DFT results

HSE06 predicts that the Si–C complex (Si_Hf–C_O) in monoclinic hafnium(IV) oxide in P21/c, No. 14 (charge +1, spin 1/2, on the O site with 4 Hf at a mean 2.20 Å, about C1 symmetry, nucleus: O with 1 C at 1.44 Å and 3 Hf at 2.12 to 2.37 Å, 1.44 Å from the atom with the most spin) (remark: this charge is never the stable one) has a Np↑ − Np↓ in the atom's PAW sphere of 0.077 electrons.
HSE06 gives the O–Ge complex (O_i–Ge_Si) in quartz (silicon(IV) oxide) in P3221, No. 154 (charge +1, spin 1/2, about C1 symmetry, nucleus: O with 2 Si at 1.59 to 1.63 Å, 3.17 Å from the atom with the most spin) a Np↑ − Np↓ in the atom's PAW sphere of 0.019 electrons.
HSE06 gives Mn on the Ga site in wurtzite gallium mononitride in P63mc, No. 186 (charge 0, spin 2, about C3v symmetry, nucleus: N with 1 Mn at 1.91 Å and 3 Ga at 1.97 to 1.98 Å, 1.91 Å from the atom with the most spin) a Np↑ − Np↓ in the atom's PAW sphere of -0.088 electrons.
HSE06 gives the H–Cl complex (H_i–Cl_O) in corundum (aluminum(III) oxide) (charge +1, spin 1/2, about C1 symmetry, nucleus: O with 4 Al at 1.78 to 1.97 Å, 2.09 Å from the atom with the most spin) (remark: this charge is never the stable one) a Np↑ − Np↓ in the atom's PAW sphere of 0.041 electrons.
HSE06 gives the vacancy–C complex (Vac_N–C_N) in beta-trisilicon tetranitride (charge +1, spin 1/2, on the N site with 3 Si at a mean 1.74 Å and the N site with 3 Si at a mean 1.74 Å, about C1 symmetry, nucleus: N with 3 Si at 1.73 to 1.75 Å, 3.09 Å from the atom with the most spin) (remark: this charge is never the stable one) a Np↑ − Np↓ in the atom's PAW sphere of 0.016 electrons.
HSE06 gives Cu on the Si site in sinoite (disilicon dinitride oxide) (charge -1, spin 1, about C1 symmetry, nucleus: O with 1 Si at 1.59 Å and 1 Cu at 1.82 Å, 1.82 Å from the atom with the most spin) a Np↑ − Np↓ in the atom's PAW sphere of 0.102 electrons.
HSE06 predicts that the F–F complex (F_i–F_O) in InGaZnO4 (indium gallium zinc oxide) in P2/m, No. 10 (Ga and Zn ordered in rows, charge +2, spin 1, on the O site with 2 Ga and 2 Zn at a mean 1.99 Å, about C1 symmetry, nucleus: O with 1 Ga at 1.90 Å and 2 Zn at 2.00 Å, 6.61 Å from the atom with the most spin) (remark: the defect's images may have set the spin's place) has a Np↑ − Np↓ in the atom's PAW sphere of 0.386 electrons.
HSE06 gives Ge on the N site in wurtzite aluminium nitride in P63mc, No. 186 (charge 0, spin 1/2, about C1 symmetry, nucleus: N with 4 Al at 1.87 to 1.89 Å, 3.13 Å from the atom with the most spin, mean of 2 alike) a Np↑ − Np↓ in the atom's PAW sphere of 0.019 electrons.